First-principles data

compound, space group, system, functional, remark, result
LaAlP2O6, R-3m, -, HSE06, -, electron effective mass m* 0.60 m_e
ScOI, C2/m, -2% biaxial strain in the (100) plane, rVV10, -, V/N 22.1 Å³ per atom
W2AuSe4, Fd-3m, -, PBEsol, -, DOS within ~0.4 eV of EF 1.013 states/eV per atom; elastic modulus C11 111.7 GPa; elastic modulus C12 112.0 GPa; elastic modulus C44 -3.69 GPa
Cs2GeClBr3, Immm, -, SCAN, doubtful: it includes the strain energy of another functional's geometry, E_form -1.61 eV atom⁻¹
Hf2TiTe6, C2/m, -2% isotropic strain within the (100) plane, r2SCAN+D3(BJ), -, DOS within ~0.2 eV of EF 0.265 states/eV per atom; E_strain 4.452 meV/atom; ⟨σ∥⟩ (tension positive) -1.194 GPa
PdCuAuIn, Pmmm, at 1.5 GPa, vdW-DF-C09, -, DOS within ~0.2 eV of EF 0.382 states/eV per atom; average electron speed at the Fermi level 7.468 10⁵ m/s
TiMnCo6, P4/mmm, +0.5% isotropic strain within the (001) plane, PBEsol, -, V/N 10.5 Å³ per atom
Ca2AsH, P4/nmm, -, HSE06, -, compression modulus 50 GPa